Simulation summary

At the optB86b-vdW level, ordered Ge0.25Si0.75 (1 0 0) in Pmn2_1 (d_slab = 7.8 Å, hydrogen termination) shows an ionisation energy of 5.0 eV. According to PBEsol, a N-for-O substitution (N_O) (next to 1 Co and 3 Cr) in CoMgCr4O8 in F-43m (N doping level: 6.25%) (remark: not the ground state; doubtful: the cell isn't fully relaxed) has a M_tot per cell of 23 μB and a largest local magnetic moment (spin contribution) of 2.335 μB. At the MS2 level, a two-dimensional (2D) nanosheet of SnHfO3 shows an electron affinity χ of 2.1 eV. At the PBEsol level, MgCd2Zn3O6 in R3 shows an incompressibility of 119 GPa. According to HSE06@PBE, ordered Ge0.75Si0.25 (10-10) in P6_3mc (d_slab = 7.0 Å, hydrogen termination) has an electron affinity χ of 3.3 eV. According to PBEsol, a (1 0 0) slab of tantalum(V) oxide (Ta2O5) in Cmmm (5.8 Å slab) (remark: doubtful: it includes the strain energy of another functional's geometry) has an E_surf of 0.7 J/m^2. At the PBEsol level, rutile-type rhodium dioxide (1 1 0) (6.3 Å slab) shows a work function Φ of 6.5 eV. According to PBEsol, ordered TiGe0.5Si1.5 (1 0 0) in C2 (4.2 Å slab) has an E_surf of 1.8 J/m^2. At the PBE level, Ni3CuAuAg3Sn4 in P2/m shows a ρ of 9.510 g/cm3, an average distance from each atom to its closest neighbor of 2.642 Å, a lattice parameter along the a axis of 6.425 Å, a lattice constant b of 4.128 Å, a unit cell dimension c of 8.349 Å and a β (conventional cell) of 103.1 deg. At the PBEsol level, Ga3As2Sb (11-20) in P3m1 (8.3 Å slab) shows an electron affinity χ of 4.0 eV. According to PET-OMAD-S (machine-learned potential), a neutral vacancy on the Al sublattice (V_Al) in Ru3RhAl4 in Im-3m (relative to the pure elements, supercell of 32 atoms) has a formation energy of 4.5 eV. At the LDA level, GeSb2SeTe3 in R3m shows a G_VRH of 27.40 GPa, a VRH-averaged elastic modulus E of 67.80 GPa, a single-crystal elastic constant C11 of 94.04 GPa, a single-crystal elastic constant C12 of 24.11 GPa and a single-crystal elastic constant C13 of 28.47 GPa. At the PBEsol level, ordered Ga0.5In0.5As0.5Sb0.5 in R3m shows a theoretical band-gap energy of 0.0 eV. According to MACE-MPA-0+D3(BJ) (machine-learned potential), an As-for-Se substitution (As_Se) (site 3 of 7) in ordered MoS0.25Se1.75 in P3m1 (1 in every 21 substituted) has a substitutional energy of 1.3 eV. According to PBE, Gd3InN in Pm-3m has a largest local magnetic moment (spin contribution) of 6.849 μB. At the PET-OMAD-S (machine-learned potential) level, AgCu2Sn (11-20) in P-6m2 (8.1 Å slab) (remark: doubtful: the cells may differ in a second way, such as a distortion that only some of them made, so their differences needn't come from the stated change) shows an E_surf of 0.9 J/m^2. At the PBE level, a (001) film of TaC (about 11 Å thick, with Ti for the outermost Ta) shows an electronic density of states near the Fermi level (within about 0.2 eV) of 0.401 states/eV per atom. According to HSE06, the (100) surface of In2Al3P5 in Imm2 (8.0 Å film) has an ionisation energy of 6.1 eV. According to PBE+D3(BJ), a two-dimensional (2D) nanosheet of antimony tritelluride (Sb2Te3) in R-3m (3 layers thick) has an average distance from each atom to its closest neighbor of 3.029 Å, a thickness between the outermost atoms of 27.42 Å and an average interlayer spacing of 10.03 Å. At the PBE level, a slab model of the (100) surface of zirconium oxide (ZrO2) (roughly 10 Å in thickness, outermost O sites occupied by S) shows an electron affinity χ of 5.2 eV. According to revPBE+D3(BJ), the (100) surface of GeSiO4 in P-421m (4.3 Å film) has an electron affinity χ of 5.2 eV. According to PBEsol, a Cu-for-Mg substitution (Cu_Mg) in B2 MgSc (1 in every 16 substituted) has a substitutional energy of -0.1 eV. According to HSE06, a sheet of VCrBr6 has a total magnetic moment per atom of 0.6 Bohr magnetons per atom. At the MACE-MPA-0 (machine-learned potential) level, K6Cl5Br in P2/m shows a mean atomic volume of 34 Å3/atom. According to PBE, a Zn-for-Ga substitution (Zn_Ga) in Pt6GaBi in P4/mmm (1 in every 4 substituted) has a lattice parameter along the a axis of 4.065 Å, a unit cell dimension c of 8.056 Å, a mean distance between the dopant and its 12 nearest neighbours of 2.797 Å and a ΔV_atom/V_atom of -0.253 %. According to PBEsol, CoNiSi2 (0 1 0) in Pmc2_1 (5.8 Å slab) has an average distance from each atom to its closest neighbor of 2.210 Å, a distance between the top and bottom atomic planes of the slab of 4.789 Å and a shortest interatomic contact of 2.179 Å. According to PBEsol, the (101) surface of tetragonal TlInSe2 in I4/mcm (5.2 Å film) has an ionisation energy of 4.7 eV. According to PBEsol, barium calcium tungstate (Ba2CaWO6) in I4/m has an incompressibility of 123 GPa. According to PBEsol, a two-dimensional (2D) nanosheet of Sn3Se3S2O has an electron affinity χ of 5.0 eV. According to HSE06, a neutral vacancy on the N sublattice (V_N) (site 2 of 5) in ordered In0.4Ga0.6N in Cm (supercell of 30 atoms) (remark: doubtful) has a M_tot per cell of 0.999 μB. According to HSE06@PBE, Ga2AlSb3 (1 1 0) in C222_1 (5.8 Å slab) has an electron affinity χ of 3.9 eV. According to HSE06@PBE, NaInS2 (11-20) in R-3m (7.6 Å slab) has an ionisation energy of 6.4 eV.